When hexagonal YMgAu (P-62m) is calculated with r2SCAN, the mass density is 7.58 g/cc, the energy above the lowest-energy combination of other phases is -54 meV atom⁻¹, the cohesive energy is 3.82 eV/atom and the total DOS at the Fermi energy is 0.70 per eV per atom.